Calculated properties

At the PBEsol on HSE06 geometries level, a technetium atom occupying a zinc lattice site in wurtzite OZn (P6_3mc) (charge +3, spin 1, about C3v symmetry, nucleus: O with 4 Zn at 1.93 to 1.99 Å, 3.98 Å from the atom with the most spin, mean of 6 alike) shows an isotropic hyperfine parameter a for ¹⁷O of -2.12 MHz, an anisotropic part b of the ¹⁷O hyperfine interaction (A∥ = a_iso + 2b) of -0.51 MHz, an electric quadrupole interaction constant eQV_zz/h of O-17 of -0.33 MHz and a local spin population from Voronoi analysis of 0.006 electrons.